Calculated properties

[rev-vdW-DF2] Hf2PtS2Te3Se (space group Cm): mean atomic volume = 26.1 Å^3/atom
[PBEsol] SnP2 (space group Pa-3): mean atomic volume = 20.8 Å^3/atom